Computed values

Crystal & Symmetry & System & Theory & Result \\
\hline
CoIrNb$_{2}$ & P4/mmm & - & DFT-r2SCAN & DOS within ~0.4 eV of E$_{F}$ 0.962 states/eV per atom \\
ordered NiSi$_{0.25}$Ge$_{0.75}$ & Pmn2$_{1}$ & - & vdW-DF-cx & DOS within ~0.4 eV of E$_{F}$ 0.285 states/eV per atom \\
Ge$_{2}$PbSi & P3m1 & (0001)-plane biaxial strain: -1.6% & DFT-r2SCAN & DOS within ~0.4 eV of E$_{F}$ 0.173 states/eV per atom \\
NbSiC2 & Pm & +2.4% biaxial strain in the (001) plane & DFT-r2SCAN & DOS within ~0.4 eV of E$_{F}$ 0.305 states/eV per atom; strain energy per atom 13.21 meV/atom; average in-plane stress (tensile positive) 7.359 GPa \\